MnAl2S2Se2 (space group P1); PBEsol; lowest optical phonon at the zone centre (negative if imaginary): 84.68 cm⁻¹
ordered Si0.5Ge0.5 (space group Fmmm), at 3 GPa; PBEsol; lowest optical phonon at the zone centre (negative if imaginary): 93.92 cm⁻¹
LuScZnIn (space group I4/mmm), ε_biax = -3% in the (110) plane; PET-MAD-S 1.6 (machine-learned potential); lowest optical phonon at the zone centre (negative if imaginary): 62.23 cm⁻¹
WMnMoAl (space group F-43m), lattice parameters set to WMnFeAl values; MACE-MPA-0 (machine-learned potential); lowest optical phonon at the zone centre (negative if imaginary): 209.2 cm⁻¹
L12 zirconium trialuminide (space group Pm-3m), at 12 GPa; EAM (force field); lowest optical phonon at the zone centre (negative if imaginary): 155.0 cm⁻¹
ordered In0.75Al0.25As (space group R3m); LDA; lowest optical phonon at the zone centre (negative if imaginary): 36.53 cm⁻¹
InAuNiSn (space group P3m1); PET-OMat-S (machine-learned potential); lowest optical phonon at the zone centre (negative if imaginary): 91.58 cm⁻¹
SrMg2Cu (space group R3m); PBEsol; lowest optical phonon at the zone centre (negative if imaginary): 86.45 cm⁻¹
PtZn2 (space group P-3m1); r2SCAN; lowest optical phonon at the zone centre (negative if imaginary): 82.89 cm⁻¹
LiSiNO (space group Pmmn); MACE-MPA-0+D3(BJ) (machine-learned potential); lowest optical phonon at the zone centre (negative if imaginary): 245.5 cm⁻¹
Ba2SrB2O6 (space group R-3m); LDA; lowest optical phonon at the zone centre (negative if imaginary): 96.60 cm⁻¹
W3Mo3Ru2 (space group P-4m2); PBEsol; lowest optical phonon at the zone centre (negative if imaginary): 92.58 cm⁻¹
trigonal LN, +1% biaxial (11-20) strain at constant perpendicular cell length; PET-OMat-S (machine-learned potential); lowest optical phonon at the zone centre (negative if imaginary): 138.8 cm⁻¹
Co4SiGe (space group Imma); MACE-MPA-0 (machine-learned potential); lowest optical phonon at the zone centre (negative if imaginary): 65.31 cm⁻¹
Pd3Cu (space group Pm-3m); vdW-DF2; lowest optical phonon at the zone centre (negative if imaginary): 116.6 cm⁻¹
Nb (space group Fddd); MEAM (force field) (remark: doubtful: it relaxed to a cell whose proportions differ from the given one's by over 8%); lowest optical phonon at the zone centre (negative if imaginary): 75.05 cm⁻¹